Formula	Case	Theory	Remark	Shortest Ni-Ni distance within the cluster [Å]	Shortest distance to a surface C atom [Å]	Net Bader charge on the cluster [e]	Net Hirshfeld spin moment on the cluster [μB]	Adhesion energy against the free cluster frozen in this shape (positive if bound) [eV]
a 5-atom Ni cluster on bare TiC(100)	lowest flat-lying form	r2SCAN+rVV10	the program warned about an electronic state	2.29	1.80	0.01	2.8	10.92